Simulation summary

## MoZn7 in Fm-3m, no spin
DFT-r2SCAN results
crystallographic density Dx: 8.05 g/cm^3
atomisation energy per atom: 2.01 eV/atom
DOS(EF): 0.27 per eV per atom